DFT results

orthorhombic Sc3ZrN4 (Cmmm, No. 65) by DFT-r2SCAN (remark: 100% if the elements aren't told apart) -> share of the equilibrium shape on its main form of face 67 %
orthorhombic SrSc2O4 (Cmcm, No. 63) by the study of doping limits (r2SCAN, against HSE06's band edges) -> n-type doping limit below the conduction-band bottom -0.80 eV, p-type doping limit above the valence-band top 0.72 eV
cubic Hg7Cd24RhTe32 (P-43m, No. 215) by r2SCAN+rVV10 -> shear modulus 14 GPa, Young's modulus 37 GPa
triclinic CoGa14AlO24 (P1, No. 1) by DFT-r2SCAN -> formation energy -2.1 eV/atom
AgCo7Ge8Te8 (P1), (010) surface by DFT-r2SCAN -> surface energy 0.7 J/m2
orthorhombic SiAs2 by vdW-DF-cx -> net magnetic moment 0.0 μB/atom
rhombohedral FeIn(BO3)2 (R-3, No. 148), start: r²SCAN by spin-polarised G₀W₀@r2SCAN (with r2SCAN+U's spin-orbit coupling added) -> band gap by G0W0 from r2SCAN with spin-orbit coupling 3.86 eV, splitting of the conduction edge between the spins by G0W0 from r2SCAN with spin-orbit coupling 0.00 eV, margin from the conduction edge up to the lowest empty d level by G0W0 from r2SCAN with spin-orbit coupling 0.00 eV
orthorhombic NaCuHfSe3 (Pnma, No. 62) by r2SCAN+rVV10 -> formation energy -1.2 eV/atom